N at the Σ3 (111)[1-10] symmetric tilt grain boundary (coherent twin) in fcc Rh, interstitial, 5.33 solute atoms per nm² / DFT-r2SCAN (remark: the solute's site lies off the boundary plane) / d$_{min}$(N-Rh): 2.00 Å / Bader charge of the N solute: -0.90 e / change in grain boundary normal expansion with respect to the clean boundary: 0.32 Å